According to PBEsol, Al₃As₂Sb in P3m1 (constrained to the Ga₃SbAs₂ lattice) has a mean distance to the nearest neighbour of 2.481 Å and a mean distance from the Al site to its 4 nearest neighbours of 2.522 Å.

According to PBE, Na4B2O5 in C2/c (+2% biaxial strain in the (100) plane, other dimensions held) has a mean distance to the nearest neighbour of 1.749 Å, a shortest distance from O to its first shell of neighbours of 1.374 Å and a longest distance from O to its first shell of neighbours of 1.451 Å.

According to LDA, O₉Si₃Y₂ in P6₃/mcm (constrained to the La₂Si₃O₉ lattice) has a mean distance to the nearest neighbour of 1.736 Å and a mean distance from the Y site to its 6 nearest neighbours of 2.341 Å.

According to PBE, C₃Nb₂Ta in P-3m1 (+3.6% strain along [0001], no Poisson relaxation) has a mean distance to the nearest neighbour of 2.260 Å, a shortest distance from C to its first shell of neighbours of 2.257 Å and a longest distance from C to its first shell of neighbours of 2.284 Å.

According to PBE, Ag₅CuGaSn in Pmm2 (+1.5% strain along [100], no Poisson relaxation) has a mean distance to the nearest neighbour of 2.858 Å, a shortest distance from Ga to its first shell of neighbours of 2.836 Å and a longest distance from Ga to its first shell of neighbours of 2.982 Å.

At the PBEsol level, AlLi₂Pd in F-43m (constrained to the Li₂AgAl lattice) shows a mean distance to the nearest neighbour of 2.704 Å and a mean distance from the Pd site to its 8 nearest neighbours of 2.704 Å.

According to PBE+D3(BJ), Sb2S3 in R-3m (+1.5% biaxial strain in the (0001) plane, other dimensions held) has a mean distance to the nearest neighbour of 2.720 Å, a shortest distance from Sb to its first shell of neighbours of 2.679 Å and a longest distance from Sb to its first shell of neighbours of 2.887 Å.

At the PBE level, N₅Ti₃Zr₂ in C2/m (+1.5% biaxial (001) strain at constant perpendicular cell length) shows a mean distance to the nearest neighbour of 2.157 Å, a shortest distance from Ti to its first shell of neighbours of 2.138 Å and a longest distance from Ti to its first shell of neighbours of 2.274 Å.

At the PBE level, SnSi5Ge6 in Cm (+2.4% uniaxial strain along [100], other dimensions held) shows a mean distance to the nearest neighbour of 2.461 Å, a shortest distance from Sn to its first shell of neighbours of 2.608 Å and a longest distance from Sn to its first shell of neighbours of 2.682 Å.

According to PBE, Co₄GeNi₄Si₃ in Pm (+2% strain along [010], no Poisson relaxation) has a mean distance to the nearest neighbour of 2.335 Å, a shortest distance from Si to its first shell of neighbours of 2.265 Å and a longest distance from Si to its first shell of neighbours of 2.756 Å.

According to r²SCAN+D3(BJ), BiSb3SeTe5 in Cm (-3% biaxial strain in the (001) plane, other dimensions held) has a mean distance to the nearest neighbour of 2.984 Å, a shortest distance from Te to its first shell of neighbours of 2.955 Å and a longest distance from Te to its first shell of neighbours of 3.200 Å.

At the PBE level, an atomically thin sheet of Hf₂S₂Se₄Zr (both in-plane lattice constants changed by -2%) shows a mean distance to the nearest neighbour of 2.598 Å, a height between the outermost atoms of 3.313 Å, a shortest distance from Hf to its first shell of neighbours of 2.527 Å and a longest distance from Hf to its first shell of neighbours of 2.686 Å.

According to PBEsol, BaF₂ in Pnma (constrained to the PbF₂ lattice) has a mean distance to the nearest neighbour of 2.544 Å and a mean distance from the Ba site to its 7 nearest neighbours of 2.585 Å.

At the PBEsol level, AlN₂Sc in P-3m1 (under +1.8% shear between [1-100] and [0001]) shows a mean distance to the nearest neighbour of 2.115 Å, a shortest distance from Sc to its first shell of neighbours of 2.176 Å and a longest distance from Sc to its first shell of neighbours of 2.203 Å.

At the PBEsol level, AlBNAs in R3m (-2.25% biaxial strain in the (10-10) plane, other dimensions held) shows a mean distance to the nearest neighbour of 1.767 Å, a shortest distance from B to its first shell of neighbours of 1.566 Å and a longest distance from B to its first shell of neighbours of 1.566 Å.

At the PBEsol level, an atomically thin sheet of Se₂Ta (uniaxial strain εyy = -2%, y in-plane and ⊥ shortest lattice vector) shows a mean distance to the nearest neighbour of 2.570 Å, a height between the outermost atoms of 3.353 Å, a shortest distance from Se to its first shell of neighbours of 2.570 Å, a longest distance from Se to its first shell of neighbours of 2.589 Å and a transverse strain in the plane of 0.811 %.

According to PBEsol, NbO₄V in Cmmm (constrained to the TaNbO₄ lattice) has a mean distance to the nearest neighbour of 2.001 Å and a mean distance from the V site to its 6 nearest neighbours of 2.016 Å.

At the PBEsol level, a sheet of SnTe (-1.5% uniaxial strain in its plane, at right angles to a shortest lattice vector) shows a mean distance to the nearest neighbour of 2.887 Å, a height between the outermost atoms of 3.143 Å, a shortest distance from Sn to its first shell of neighbours of 2.887 Å, a longest distance from Sn to its first shell of neighbours of 3.165 Å and a transverse strain in the plane of 0.850 %.

According to PBEsol, a sheet of GaSe (on the lattice of GaS) has a mean distance to the nearest neighbour of 2.413 Å, a height between the outermost atoms of 4.937 Å and a mean distance from the Se site to its 3 nearest neighbours of 2.413 Å.

At the PBE level, AlI₃O₉ in P6₃ (constrained to the FeI₃O₉ lattice) shows a mean distance to the nearest neighbour of 1.880 Å and a mean distance from the Al site to its 6 nearest neighbours of 1.952 Å.

At the PBE level, Cl₅K₄Na in R-3m (+2.4% biaxial (0001) strain at constant perpendicular cell length) shows a mean distance to the nearest neighbour of 3.155 Å, a shortest distance from K to its first shell of neighbours of 3.211 Å and a longest distance from K to its first shell of neighbours of 3.213 Å.

At the PBE+D3(BJ) level, CdO₆Sn₅ in Cm (constrained to the MgSn₅O₆ lattice) shows a mean distance to the nearest neighbour of 2.213 Å and a mean distance from the Cd site to its 4 nearest neighbours of 2.299 Å.

According to PBE, AuB₂C₂Li in P-3m1 (constrained to the LiAgB₂C₂ lattice) has a mean distance to the nearest neighbour of 1.910 Å and a mean distance from the Au site to its 18 nearest neighbours of 2.832 Å.

According to PBEsol, BaSrHf2O6 in Pm (on the lattice of BaSrTi2O6) has a mean distance to the nearest neighbour of 2.116 Å and a mean distance from the Hf site to its 6 nearest neighbours of 1.977 Å.

At the r2SCAN level, NaBiTe2 in I41/amd (+2.25% shear strain between [110] and [001]) (remark: doubtful: the cells may differ in a second way, such as a distortion that only some of them made, so their differences needn't come from the stated change) shows a mean distance to the nearest neighbour of 3.017 Å, a shortest distance from Na to its first shell of neighbours of 3.145 Å and a longest distance from Na to its first shell of neighbours of 3.374 Å.

At the PBE level, a sheet of TaWS4 (+3.6% biaxial strain in its plane) shows a mean distance to the nearest neighbour of 2.461 Å, a height between the outermost atoms of 3.058 Å, a shortest distance from Ta to its first shell of neighbours of 2.486 Å and a longest distance from Ta to its first shell of neighbours of 2.515 Å.

According to PBEsol, CoCu₂Pd₃Sn₆ in P-3m1 (constrained to the CoAg₃Cu₂Sn₆ lattice) has a mean distance to the nearest neighbour of 2.665 Å and a mean distance from the Pd site to its 8 nearest neighbours of 2.769 Å.

At the PBE+D3(BJ) level, Br₂MoN₂W in P-6m2 (constrained to the WMoN₂Cl₂ lattice) shows a mean distance to the nearest neighbour of 2.333 Å and a mean distance from the Br site to its 3 nearest neighbours of 2.602 Å.

According to PBE, hcp Zr (+3% biaxial (10-10) strain at constant perpendicular cell length) has a mean distance to the nearest neighbour of 3.258 Å, a shortest distance from Zr to its first shell of neighbours of 3.258 Å and a longest distance from Zr to its first shell of neighbours of 3.330 Å.

According to PBE, an atomically thin sheet of Cu₂Ga₂SSeTe₂ has a mean distance to the nearest neighbour of 2.435 Å, a height between the outermost atoms of 3.623 Å, a lattice constant a of 3.894 Å, a lattice constant b of 7.187 Å and a mean distance from the Cu site to its 4 nearest neighbours of 2.371 Å.

At the PBEsol level, Ca₂FeMnSi₂ in P-4m2 (under +2.25% shear between [001] and [100]) shows a mean distance to the nearest neighbour of 2.539 Å, a shortest distance from Ca to its first shell of neighbours of 2.952 Å and a longest distance from Ca to its first shell of neighbours of 3.136 Å.

According to r2SCAN, Ge₃Si in P3m1 (+1.5% biaxial (0001) strain at constant perpendicular cell length) has a mean distance to the nearest neighbour of 2.433 Å, a shortest distance from Si to its first shell of neighbours of 2.400 Å and a longest distance from Si to its first shell of neighbours of 2.444 Å.